{"compound": "Cd2Zn4NiMn", "space_group": "P4/mmm, no. 123", "method": "GGA-PBEsol", "net magnetic moment μ [μB/atom]": 0.39}
{"compound": "Sn2PtFeNb2", "space_group": "Fdd2, no. 43", "system": "P atom occupying a Sn lattice site, 1 of 8 replaced", "method": "r2SCAN+rVV10", "ΔE_sub [eV]": 0.26}
{"compound": "CdPbSrO2Cl2", "space_group": "Cm, no. 8", "system": "neutral vacancy on the Cd sublattice, cell size N_atoms = 28", "method": "r²SCAN", "mean outward relaxation of the nearest neighbours around the defect [Å]": 0.028, "largest displacement magnitude among host-lattice atoms [Å]": 0.253}
{"compound": "(101) NiCr4V5 surface", "space_group": "P4/mmm, no. 123", "system": "slab thickness = 5.7 Å", "method": "HISS", "computed energy band gap [eV]": 0.00}
{"compound": "SiO2", "space_group": "P21/c", "system": "Ga substituting for Si (site 3 of 4), 1 in 16", "method": "DFT-LDA", "cell spin magnetic moment [μB]": 0.997, "max. atomic spin moment ms [μB]": 0.335}
{"compound": "SnAu2Mg4", "space_group": "R-3m, no. 166", "system": "neutral vacancy on the Sn sublattice, relative to the pure elements, supercell of 28 atoms", "method": "r²SCAN", "formation energy E_f [eV]": 0.25}
{"compound": "Cu10Zr5Hf", "space_group": "I4/mmm, no. 139", "method": "r²SCAN", "cell volume per atom [A^3/atom]": 15.7}
{"compound": "Al6CuNi2Pt3", "space_group": "Cmmm, no. 65", "method": "r²SCAN", "density of states within about 0.4 eV of the Fermi energy [states/eV per atom]": 0.339}
{"compound": "NbZr2Si2", "space_group": "P4/mbm, no. 127", "method": "HSE12s", "density of states within about 0.4 eV of the Fermi energy [states/eV per atom]": 0.393}
{"compound": "Al2CO", "space_group": "I-42d", "system": "(110) surface, 7.8 Å film", "method": "LAK", "E_vac − E_VBM [eV]": 5.04}
{"compound": "AuPt12Mg3", "space_group": "P4/mmm, no. 123", "method": "WC", "density of states within about 0.4 eV of the Fermi energy [states/eV per atom]": 0.814}
{"compound": "Al3Cu2Sr4", "space_group": "C2/m, no. 12", "method": "GGA-PBEsol", "remark": "without LO-TO splitting", "highest phonon wavenumber at q = 0 (without LO–TO splitting) [cm⁻¹]": 302}
{"compound": "Ga2Ir3Fe", "space_group": "P4/mmm, no. 123", "method": "PBEsol+DMFT", "largest persistent d-electron local moment in the paramagnet [μB]": 2.854, "highest instantaneous on-site magnetic moment of the d electrons [μB]": 3.006}
{"compound": "Bi2SrO6", "space_group": "P-31m, no. 162", "system": "Cu atom occupying a Bi lattice site, 1 of 6 replaced", "method": "WC", "computed widest gap in the density of states around EF [eV]": 0.828, "computed energy gap between occupied and unoccupied states [eV]": 0.828, "measured": "undoped Bi2SrO6 (PbSb2O6 type, P-31m): band gap = 1.93 eV"}
{"compound": "Cu2CaO4", "space_group": "Pmna, no. 53", "system": "Zn atom occupying a Cu lattice site, 1 of 8 replaced", "method": "r2SCAN+D4", "remark": "doubtful: it includes the strain energy of another functional's geometry", "ΔE_sub [eV]": -0.34}
{"compound": "Au3Pd4Y", "space_group": "Pmma, no. 51", "system": "Ag atom occupying an Au lattice site (site 2 of 3), 1 of 12 replaced", "method": "r²SCAN", "ΔE_sub [eV]": 0.37}
{"compound": "Pt3CaP", "space_group": "I4mm, no. 107", "system": "neutral Ca self-interstitial, cell size N_atoms = 25", "method": "GGA-PBEsol", "density of states within about 0.4 eV of the Fermi energy [states/eV per atom]": 0.380}
{"compound": "Ca5Zn4Ge", "system": "(110) film, about 10 Å thick (on the ordered crystal's own axes), with Sr for the outermost Ca", "method": "GGA-PBEsol", "computed energy band gap [eV]": 0.00}
{"compound": "BiSnAu2", "space_group": "P-6m2, no. 187", "method": "GGA-PBEsol", "elastic stiffness coefficient c33 [GPa]": 158.8, "elastic stiffness coefficient c44 [GPa]": 24.63, "polycrystalline Poisson's ratio ν (Hill average)": 0.391, "longitudinal wave speed cL in a polycrystal [km s⁻¹]": 3.070, "transverse sound velocity vt of the polycrystalline aggregate [km s⁻¹]": 1.300, "Debye characteristic temperature from elastic data [K]": 151.9}
{"compound": "Pt8Co", "space_group": "I4/mmm, no. 139", "method": "HSE", "remark": "doubtful: it includes the strain energy of another functional's geometry", "heat of formation [eV atom⁻¹]": -0.21}
{"compound": "LiAlSe2 (lithium aluminum diselenide)", "space_group": "Pna2_1, no. 33", "system": "(010) surface, slab thickness = 12.4 Å", "method": "revTPSS", "remark": "doubtful: it includes the strain energy of another functional's geometry", "surface energy σ [J/m²]": 0.45}
{"compound": "Cu2Ag3", "space_group": "R-3m, no. 166", "method": "PET-OMat-S (machine-learned potential)", "cell volume per atom [A^3/atom]": 15.6}
{"compound": "Ga2SeS", "space_group": "Imm2, no. 44", "system": "isolated sheet, 2 layers thick", "method": "rev-vdW-DF2", "reciprocal of the direction-averaged inverse hole effective mass [m_e]": 2.675}
{"compound": "In8FeLa2", "space_group": "P4/mmm, no. 123", "method": "r²SCAN", "remark": "not the ground state", "density of states within about 0.4 eV of the Fermi energy [states/eV per atom]": 0.492, "spin polarization near EF [%]": -12.95, "max. atomic spin moment ms [μB]": 2.661}
{"compound": "Pt2Pd6AsP", "space_group": "Cm", "method": "N12", "cell volume per atom [A^3/atom]": 15.3}
{"compound": "InCu2Mg", "space_group": "Fm-3m, no. 225", "method": "PET-OMat-S (machine-learned potential)", "incompressibility [GPa]": 84}
{"compound": "Sn3TaSSe7", "space_group": "Pm, no. 6", "system": "isolated sheet, 1 layer thick", "method": "r²SCAN", "density of states within about 0.2 eV of the Fermi energy [states/eV per atom]": 0.148}
{"compound": "CoRuY2Si2", "space_group": "P-4m2, no. 115", "system": "neutral vacancy on the Ru sublattice, cell size N_atoms = 24", "method": "HSEsol", "density of states within about 0.4 eV of the Fermi energy [states/eV per atom]": 0.395}
{"compound": "SrHOCl", "space_group": "P6_3mc, no. 186", "system": "Te atom occupying a Cl lattice site, 1 of 8 replaced", "method": "r²SCAN", "a-axis lattice constant [Å]": 4.157, "lattice parameter c [Å]": 10.29, "average distance from the dopant site to its 13 nearest neighbors [Å]": 3.319, "per-atom volume change ΔV/V0 [%]": 3.767}
{"compound": "TaW2MoP4", "space_group": "P-6m2", "system": "(11-20) surface, 8.1 Å film", "method": "SOGGA", "E_vac − EF [eV]": 4.51}
{"compound": "Al2Ti5CN2", "space_group": "R-3m, no. 166", "system": "neutral vacancy on the Ti sublattice (next to 3 N), cell size N_atoms = 40", "method": "HSE", "density of states within about 0.4 eV of the Fermi energy [states/eV per atom]": 0.315}
{"compound": "Sc7As2Te2", "space_group": "Imm2, no. 44", "system": "neutral vacancy on the Te sublattice (8-fold site), cell size N_atoms = 33", "method": "GGA-PBEsol", "remark": "doubtful: the average over energy may be far from the value at the Fermi level itself, and can even change the other way", "density of states within about 0.4 eV of the Fermi energy [states/eV per atom]": 1.063}